Simulation summary

r²SCAN+rVV10 gives trigonal cesium zinc scandium sulfide (CsZn2ScS4) (#164) an area-averaged γ of the equilibrium crystal shape (ECS) of 0.54 J m⁻², a Wulff area fraction of the main facet family of 59 %, a flatness of the equilibrium crystal habit of 1, an elongation of the equilibrium morphology of 1.06, a Wulff crystal sphericity of 0.89 and a 5 nm particle formation energy of -1.356 eV atom⁻¹.